At the DFT-PBE level, Cr2CN in R-3m, #166 (spins ferromagnetic) shows a formation enthalpy of -0.12 eV atom⁻¹.
At the DFT-PBEsol level, BaCaTi2O6 in Fm-3m, #225 shows a formation enthalpy of -3.16 eV atom⁻¹.
At the PBE+U level, YCr3ZnO8 in P3m1 shows a formation enthalpy of -2.39 eV atom⁻¹.
At the vdW-DF-cx level, TlGaSb2 in P-4m2 shows a formation enthalpy of 0.06 eV atom⁻¹.